Computed values

PBEsol gives Sc₃AgZn₃Si₂ [P-62m, No. 189] a N(E) within ~0.2 eV of EF of 0.261 states/eV per atom, an isotropic shear modulus μ (Hill approximation) of 67.97 GPa, a Young's modulus E in the Hill approximation of 168.5 GPa, a c11 of 182.4 GPa, a c12 of 54.49 GPa and a c13 of 78.79 GPa.

LDA predicts that La₂InSn₃Al₄ [Amm2, No. 38] (remark: doubtful) has a N(E) within ~0.2 eV of EF of 0.524 states/eV per atom.

r²SCAN predicts that W₂IrPt [Pmmm, No. 47] has a formation energy from the elements of -0.2 eV atom⁻¹.

r²SCAN predicts that AuCuCoSn [P3m1, No. 156] (at a pressure of 15 GPa) has a (ρλ)_ab of 11.49 10⁻¹⁶ Ω m² and a bulk resistivity × MFP, c direction of 17.90 10⁻¹⁶ Ω m².

HSE06 gives LaLuZrGa₂ [I-4m2, No. 119] (at a pressure of 8 GPa) a N(E) within ~0.2 eV of EF of 0.788 states/eV per atom.

CHGNet 0.3.0 (machine-learned potential) gives Pd₄InGaAl₄ [C2/m, No. 12] (-3% strain along [001], no Poisson relaxation) (remark: doubtful: it relaxed to a cell whose proportions differ from the given one's by over 8%) a lowest zone-centre optic mode frequency (negative when imaginary) of 23.97 cm-1.

PET-MAD-S 1.6+D3(BJ) (machine-learned potential) predicts that RbCN [Pmmn, No. 59] has a volume per atom of 26 Å^3/atom.

HSE06 gives TaNb2Mo2Rh [I4mm] a formation energy from the elements of -0.3 eV atom⁻¹.